Calculated properties

[LAK on r2SCAN geometries] amorphous InGaZnO4 of low density (5.53 g/cm³), O atom (bonded to 1 In, 1 Ga and 1 Zn; 2.92 Å from the defect) at an O vacancy holding one H (charge +1; as H on metal; the missing O was bonded to 1 In, 2 Ga and 1 Zn; nearest metals Ga at 1.7 Å, In at 2.5 Å, Ga at 2.6 Å, Zn at 2.7 Å and Ga at 3.4 Å) (remark: such values missed their lab check; a learned potential made the glass; the sign means little, as η is near 1): oxygen-17 quadrupolar coupling C_Q = -4.12 MHz